Calculated properties

According to r²SCAN, a Zn atom (bonded to 4 O; 3.33 Å from the defect) at interstitial H (charge -1; as H on metal; nearest metals Zn at 1.7 Å, In at 1.8 Å, In at 2.7 Å, Zn at 3.3 Å and In at 3.4 Å) in amorphous 1:3:6 indium-gallium-zinc oxide (remark: such values missed their lab check; a learned potential made the glass; usually not the lowest form at this charge) has a nuclear quadrupole coupling constant C_Q of ⁶⁷Zn of 31.8 MHz and a quadrupolar asymmetry parameter ηQ of 0.15.

According to r²SCAN, a Zn atom (bonded to 4 O at 1.88 to 2.24 Å) in amorphous gallium-zinc oxide (1:2 Ga:Zn) (defect-free, quenched sample 1) (remark: such values missed their lab check; a learned potential made the glass) has a nuclear quadrupole coupling constant C_Q of ⁶⁷Zn of 31.4 MHz and a quadrupolar asymmetry parameter ηQ of 0.41.

At the r²SCAN level, a Zn atom (bonded to 3 O and 1 H; to 4 O without the defect; 1.91 Å from the defect) at an O vacancy holding one H (charge +1; as H on metal; the missing O was bonded to 1 In, 1 Ga and 2 Zn; nearest metals Ga at 1.7 Å, Zn at 2.1 Å, Zn at 2.3 Å, In at 2.8 Å and Ga at 3.5 Å) in amorphous 1:3:2 indium-gallium-zinc oxide (remark: such values missed their lab check; a learned potential made the glass) shows a nuclear quadrupole coupling constant C_Q of ⁶⁷Zn of 40.0 MHz and a quadrupolar asymmetry parameter ηQ of 0.41.

According to LAK on r²SCAN geometries, a Zn atom (neighbours O at 1.89, 2.01 and 2.10 Å; H at 1.66 Å; nearest metal Ga at 3.02 Å; 1.66 Å from the defect) at an O vacancy holding one H (charge -1; as H on metal; the missing O was bonded to 1 Ga and 2 Zn; nearest metals Ga at 1.8 Å, Zn at 2.1 Å, In at 2.5 Å, Zn at 3.0 Å and Zn at 3.4 Å) in amorphous form of InGaZnO4 (remark: such values missed their lab check; a learned potential made the glass; metals trap two of the electrons, and in HSE06 such forms are almost never as stable as charge +1; includes a lasting rearrangement of the glass) has a nuclear quadrupole coupling constant C_Q of ⁶⁷Zn of -22.3 MHz and a quadrupolar asymmetry parameter ηQ of 0.69.

At the r²SCAN level, a Zn atom (bonded to 5 O at 1.98 to 2.43 Å) in amorphous indium-zinc oxide (1:3 In:Zn) (defect-free, quenched sample 3) (remark: such values missed their lab check; a learned potential made the glass) shows a nuclear quadrupole coupling constant C_Q of ⁶⁷Zn of -20.1 MHz and a quadrupolar asymmetry parameter ηQ of 0.58.

At the HSE06 on r²SCAN geometries level, a Zn atom (bonded to 4 O at 1.91 to 2.12 Å) in amorphous gallium-zinc oxide (1:5 Ga:Zn) (defect-free, quenched sample 2) (remark: such values missed their lab check; a learned potential made the glass) shows a nuclear quadrupole coupling constant C_Q of ⁶⁷Zn of -24.3 MHz.

At the HSE06 on r²SCAN geometries level, a Zn atom (bonded to 4 O; 3.58 Å from the defect) at interstitial H (charge -1; as a hydroxyl; nearest metals Zn at 2.5 Å, Zn at 2.5 Å, In at 2.5 Å, Zn at 2.6 Å and Zn at 2.8 Å) in amorphous indium-zinc oxide (1:2 In:Zn) (remark: such values missed their lab check; a learned potential made the glass; metals trap two of the electrons, and in HSE06 such forms are almost never as stable as charge +1) shows a nuclear quadrupole coupling constant C_Q of ⁶⁷Zn of 37.2 MHz.

At the HSE06 on r²SCAN geometries level, a Zn atom (bonded to 3 O; to 4 O without the defect; 3.48 Å from the defect) at interstitial H (charge -1; as a hydroxyl; nearest metals In at 2.5 Å, Zn at 2.5 Å, In at 2.9 Å, Zn at 3.0 Å and In at 3.2 Å) in amorphous 2:2:1 indium-gallium-zinc oxide (remark: such values missed their lab check; a learned potential made the glass; metals trap two of the electrons, and in HSE06 such forms are almost never as stable as charge +1; includes a lasting rearrangement of the glass) shows a nuclear quadrupole coupling constant C_Q of ⁶⁷Zn of 24.8 MHz.

According to r²SCAN, a Zn atom (bonded to 4 O; 3.30 Å from the defect) at interstitial H (charge -1; as H on metal; nearest metals Ga at 1.6 Å, Zn at 2.1 Å, In at 3.1 Å, Zn at 3.2 Å and In at 3.3 Å) in amorphous In-Ga-Zn oxide (In:Ga:Zn = 3:1:2) (remark: such values missed their lab check; a learned potential made the glass; usually not the lowest form at this charge; includes a lasting rearrangement of the glass) has a nuclear quadrupole coupling constant C_Q of ⁶⁷Zn of -7.3 MHz and a quadrupolar asymmetry parameter ηQ of 0.89.

According to LAK on r²SCAN geometries, a Zn atom (bonded to 4 O; 2.73 Å from the defect) at interstitial H (charge -1; as a hydroxyl; nearest metals Zn at 2.2 Å, Zn at 2.3 Å, In at 2.5 Å, Zn at 2.7 Å and Zn at 2.9 Å) in amorphous 1:1:4 indium-gallium-zinc oxide (remark: such values missed their lab check; a learned potential made the glass; metals trap two of the electrons, and in HSE06 such forms are almost never as stable as charge +1; includes a lasting rearrangement of the glass) has a nuclear quadrupole coupling constant C_Q of ⁶⁷Zn of 27.6 MHz.

At the HSE06 on r²SCAN geometries level, a Zn atom (bonded to 4 O; 3.41 Å from the defect) at an O vacancy holding two H (charge +2; as one H on metal and a hydroxyl; the missing O was bonded to 3 In and 1 Zn; nearest metals Zn at 1.9 Å, In at 2.0 Å, In at 2.3 Å, In at 2.9 Å and Zn at 3.7 Å) in amorphous 1:1:2 indium-gallium-zinc oxide (remark: such values missed their lab check; a learned potential made the glass) shows a nuclear quadrupole coupling constant C_Q of ⁶⁷Zn of -13.3 MHz.

At the HSE06 on r²SCAN geometries level, a Zn atom (bonded to 4 O; 2.04 Å from the defect) at an O vacancy (charge +2; the missing O was bonded to 4 Zn; nearest metals Zn at 1.9 Å, Zn at 2.0 Å, Zn at 2.1 Å, Zn at 2.5 Å and Zn at 2.9 Å) in amorphous In-Zn oxide (In:Zn = 1:5) (remark: such values missed their lab check; a learned potential made the glass) shows a nuclear quadrupole coupling constant C_Q of ⁶⁷Zn of 50.2 MHz.

According to LAK on r²SCAN geometries, a Zn atom (bonded to 5 O; to 4 O without the defect; 3.62 Å from the defect) at an O vacancy holding two H (charge 0; as two H on metals; the missing O was bonded to 1 In, 2 Ga and 1 Zn; nearest metals Ga at 1.8 Å, Ga at 2.1 Å, In at 2.1 Å, Zn at 2.6 Å and Zn at 3.6 Å) in amorphous 1:2:1 indium-gallium-zinc oxide (remark: such values missed their lab check; a learned potential made the glass; the sign means little, as η is near 1) has a nuclear quadrupole coupling constant C_Q of ⁶⁷Zn of -22.6 MHz.

According to HSE06 on r²SCAN geometries, a Zn atom (bonded to 4 O; 3.73 Å from the defect) at interstitial H (charge -1; as a hydroxyl; nearest metals In at 2.6 Å, In at 2.6 Å, In at 2.6 Å, In at 2.7 Å and In at 3.4 Å) in amorphous In-Ga-Zn oxide (In:Ga:Zn = 10:1:1) (remark: such values missed their lab check; a learned potential made the glass; it may ionize in a larger cell; metals trap two of the electrons, and in HSE06 such forms are almost never as stable as charge +1; the sign means little, as η is near 1) has a nuclear quadrupole coupling constant C_Q of ⁶⁷Zn of -21.1 MHz.

According to r²SCAN with semicore states, a Zn atom (bonded to 4 O at 1.92 to 1.97 Å) in amorphous In-Zn oxide (In:Zn = 5:1) (defect-free, quenched sample 2) (remark: such values missed their lab check; a learned potential made the glass) has a nuclear quadrupole coupling constant C_Q of ⁶⁷Zn of -17.0 MHz.

According to LAK on r²SCAN geometries, a Zn atom (bonded to 4 O; 3.74 Å from the defect) at an O vacancy (charge +2; the missing O was bonded to 1 In and 2 Zn; nearest metals Zn at 2.2 Å, Zn at 2.3 Å, In at 2.4 Å, Zn at 3.1 Å and In at 3.1 Å) in amorphous 2:1:3 indium-gallium-zinc oxide (remark: such values missed their lab check; a learned potential made the glass) has a nuclear quadrupole coupling constant C_Q of ⁶⁷Zn of 40.0 MHz.